{"compound": "In4GaAl3As8", "space_group": "I-4m2", "method": "PET-MAD-S 1.6+D3(BJ) (machine-learned potential)", "B_0 [GPa]": 64}
{"compound": "Ti2NbCN2", "space_group": "Amm2, no. 38", "method": "SevenNet-0 (machine-learned potential)", "remark": "doubtful: the cell is unstable against strain in DFT", "B_0 [GPa]": 265}
{"compound": "Li2YScSe2S2", "space_group": "P2/m", "method": "PET-OMat-S (machine-learned potential)", "B_0 [GPa]": 46}
{"compound": "SbB3P2As2", "space_group": "P3m1, no. 156", "method": "DFT (PBEsol)", "B_0 [GPa]": 94}
{"compound": "Cd4HgS2Te3", "space_group": "R3m, no. 160", "method": "Stillinger-Weber (force field)", "B_0 [GPa]": 48}
{"compound": "CuSiAsTe", "space_group": "R3m, no. 160", "method": "SevenNet-0 (machine-learned potential)", "B_0 [GPa]": 57}
{"compound": "TiGeN2O", "space_group": "Cc, no. 9", "method": "HSE06 hybrid DFT", "B_0 [GPa]": 101}
{"compound": "RhPtScMg", "space_group": "F-43m, no. 216", "method": "HSE06 hybrid DFT", "B_0 [GPa]": 143}
{"compound": "Zr3TiSi4", "space_group": "Pm", "method": "DFT (PBEsol)", "B_0 [GPa]": 152}
{"compound": "Ge6S5Se", "space_group": "C2/m, no. 12", "method": "DFT (PBEsol)", "B_0 [GPa]": 71}
{"compound": "TaW2Ti", "space_group": "Pm", "method": "DFT (PBEsol)", "B_0 [GPa]": 234}
{"compound": "Ga3La2Ba", "space_group": "P4/mmm, no. 123", "method": "HSE06 hybrid DFT", "B_0 [GPa]": 43}